Calculated properties

PBE0-D3(BJ) on r2SCAN+rVV10 geometries gives the reaction Sn-O + HF → Sn-F + H-O of one molecule with one Sn-O bond in ZnSnO₃ in non-crystalline form (single typical site, bond length 1.96 Å, target Sn coordination: 5 O, leaving O coordination: 1 Sn and 2 Zn, angles to the bond at O: 110°, 112°) (remark: the same calculation in r2SCAN+rVV10 missed its lab check on reaction energies; a learned potential made the glass; other bonds change too; the search is unsure in glasses with a metal; the molecule falls apart with no barrier; the attacked bond doesn't fully break; includes a lasting rearrangement of the glass) a reaction energy relative to the gas-phase molecule and the pristine glass (negative = exothermic) of -0.61 eV.